{"formula": "H interstitial near the Ge(001) interface with HfO2", "case": "3.9 Å into Ge from interface 1, upper Ge(001)/HfO2 interface, 1 Ge bonds at q = +1, 1 Ge bonds at q = -1", "xc": "TASK", "remark": "one site in one model; one charge is only metastable; includes a wider rearrangement of the stack; not converged with the cell's size; its depth differs with its charge; the same calculation in HSE06 missed its lab check", "transition level above valence band of Ge (+1/0) [eV]": 1.92, "transition level above valence band of Ge (+1/-1) [eV]": 1.06}